First-principles data

crystal  space group  functional  remark  total magnetic moment per atom [μB per atom]
Ba4As2Te  Cc  r²SCAN+rVV10  -  0.00
orthorhombic BiAu2YLa4  P2_12_12_1, no. 19  r²SCAN+rVV10  the magnetic order is undecided  0.11
tetragonal Ga2FeO4  I4_1/amd, no. 141  r²SCAN+U  -  0.00
hexagonal AlGaSr2  P6_3/mmc, no. 194  r²SCAN+rVV10  -  0.00
Ti2GaGeC  P21/m  r²SCAN  -  0.00
monoclinic Mg16Ca7LiF48  P2, no. 3  r²SCAN0  the magnetic order is undecided  0.01
orthorhombic Cu8P2S5  Pmn2_1, no. 31  r²SCAN  -  0.00
cubic Ir17Ru10  F-43m, no. 216  r²SCAN  -  0.00
triclinic Hf7GaGe15AsO48  P1, no. 1  r²SCAN  -  0.00
rhombohedral RhPtO2  R-3m, no. 166  r²SCAN  -  0.00
Mo5Al13  C2/m  r²SCAN  the magnetic order is undecided  0.04
orthorhombic PuNaO3  Pnma, no. 62  r²SCAN  -  0.60
tetragonal Ti2CsOTe2  P4/mmm, no. 123  GGA-PBEsol  -  0.00
cubic Mg31LiO32  Pm-3m, no. 221  r²SCAN  -  0.00
tetragonal RhMg4LiF12  I4_1md, no. 109  r²SCAN  -  0.00
orthorhombic Al2NaCs2AsSe3  Pnma, no. 62  r²SCAN+rVV10  -  0.00
orthorhombic TiMg4N4  Cmcm, no. 63  r²SCAN  -  0.00
Y12O12(CN2)4TeSe  P2/m  r²SCANh  -  0.00
monoclinic HgAg2SiSeS3  Cm, no. 8  r²SCAN  -  0.00
monoclinic AlGaHf2  P2_1/c, no. 14  r²SCAN  -  0.00
monoclinic SnZn6Ni8Ge  C2/m, no. 12  r²SCAN  -  0.00
monoclinic Ti12CuN10  P2/m, no. 10  r²SCAN  -  0.00
Mn2FeNiGe2  P21/m  r²SCAN  -  1.46
triclinic Ta6UPtLa8O32  P1, no. 1  r²SCAN  -  0.00